Co$_2$MnGe (No. 225); OFR2; volume per atom 11 Å3/atom
Ag$_2$ZnSiTe$_4$ (No. 121); r2SCAN+rVV10; K$_0$ 50 GPa
ScNbN2 (P63/mmc); Boltzmann equation in r2SCAN (remark: without scattering by electrons); anisotropy factor κ$_{lat}$(max)/κ$_{lat}$(min) at T = 300 K from the BTE with the r2SCAN meta-GGA 1.64; smallest eigenvalue of the κ$_L$ tensor at 300 K (r2SCAN-BTE) 50.83 W/mK; average lattice thermal conductivity at 300 K from the Boltzmann transport equation with r2SCAN 72.65 W/mK; mean phonon thermal conductivity κ$_{ph}$ at 300 K and 20 nm grain size calculated with the r2SCAN functional 13.8 W/mK
AgHg$_2$GaS$_4$ (No. 121); BSE on r2SCAN; S K-edge linear dichroism 0.05 Mb; redshift of the first sulfur K-edge peak from the conduction band onset by the Bethe-Salpeter equation -1.7 eV
In2SnTe (I-42d); HSE06+D3; heat of formation -0.1 eV atom⁻¹
CoRu (No. 51); DFT (r2SCAN); heat of formation 0.2 eV atom⁻¹
Sc$_2$TcSi$_2$ (No. 127); DFT (r2SCAN); theoretical density 4.87 g/cm³; energy above the convex hull of competing phases 2 meV/atom; cohesive energy (E$_{coh}$) 5.55 eV atom⁻¹; density of states at the Fermi level 0.46 per eV per atom
Fe3CrV4O16 (P2/m); HSE06, on the structure from r2SCAN+U, of the electrons alone, at long wavelengths; refraction index 2.170; birefringence Δn 0.060
Sr$_2$BeSi$_2$O$_7$ (No. 113); DFT (r2SCAN); lattice thermal conductivity along the most conductive direction at 300 K (r2SCAN) 5.00 W/mK
ordered inverse spinel magnesium indium oxide (No. 91), temperature: 300; derived from AMSET without the carriers' screening of phonons (r2SCAN's bands fitted to HSE06's, with spin-orbit coupling), and from the phonons' Boltzmann equation (r2SCAN); figure of merit zT at 900 K and optimal electron doping, with κ$_l$ scaled from its 300 K value 0.0498
Ta$_8$W (No. 139); the Boltzmann equation for a metal (r2SCAN, scaled by Ziman's formula, with PBEsol's spin-orbit correction); r2SCAN Ziman electron-phonon resistivity at 77 K, SOC-corrected where applicable 3.59 μΩ·cm
Zr4CuGa (I422); DFT (r2SCAN); magnetic moment 0.0 μB/atom
CdIn2Pb3 (Cmmm); DFT (r2SCAN); K$_0$ 43 GPa
Ti$_2$AlGe$_3$(113) (No. 38); r2SCAN+rVV10; specific surface energy 1.6 J/m²
Ti$_3$PtC (No. 167); DFT (r2SCAN); volume per atom 14 Å3/atom
Nd$_2$RhCu (No. 11); DFT (r2SCAN); theoretical density 8.15 g/cm³; energy above the convex hull of competing phases -12 meV/atom; density of states at the Fermi level 0.69 per eV per atom